Calculated properties

formula  symmetry  case  functional  remark  substitution energy E_sub [eV]
ZnIr4La2Ge3  P-4m2, tetragonal  Hg_{Zn} defect, 1 in 4  r²SCAN+SOC  doubtful: it includes the strain energy of another functional's geometry  1.2